- Mo2SiO5 (space group I41md), no spin: r²SCAN D_calc 5.04 g/cm³, atomisation energy per atom 5.76 eV atom⁻¹, total density of states (TDOS) at EF 0.261 per eV per atom
- Be3Zr (space group R-3m, rhombohedral): r²SCAN D_calc 4.14 g/cm³, energy relative to the most stable decomposition products 54 meV/atom, atomisation energy per atom 4.45 eV atom⁻¹, total density of states (TDOS) at EF 0.31 per eV per atom
- MoGe3P5 (space group P-1, triclinic): r2SCAN+rVV10 D_calc 4.70 g/cm³, energy relative to the most stable decomposition products 151 meV/atom, atomisation energy per atom 4.07 eV atom⁻¹, total density of states (TDOS) at EF 0.07 per eV per atom
- Sn2BaS2 (space group P-3m1, trigonal): r2SCAN+rVV10 D_calc 4.24 g/cm³, energy relative to the most stable decomposition products 97 meV/atom, atomisation energy per atom 4.19 eV atom⁻¹, total density of states (TDOS) at EF 0.02 per eV per atom
- Sr2Sc2O5 (space group Pbcm): r²SCAN D_calc 4.27 g/cm³, energy relative to the most stable decomposition products 31 meV/atom, atomisation energy per atom 6.34 eV atom⁻¹
- Pd2HfO5 (space group P2/m): r²SCAN D_calc 8.29 g/cm³, energy relative to the most stable decomposition products 97 meV/atom, atomisation energy per atom 5.24 eV atom⁻¹
- Zr9C8Sb2 (space group P-6m2, hexagonal): r²SCAN D_calc 6.58 g/cm³, energy relative to the most stable decomposition products 39 meV/atom, atomisation energy per atom 7.08 eV atom⁻¹, total density of states (TDOS) at EF 0.24 per eV per atom
- Sn2InCo (space group P21/m, monoclinic): r²SCAN D_calc 7.89 g/cm³, energy relative to the most stable decomposition products 54 meV/atom, atomisation energy per atom 3.36 eV atom⁻¹, total density of states (TDOS) at EF 0.37 per eV per atom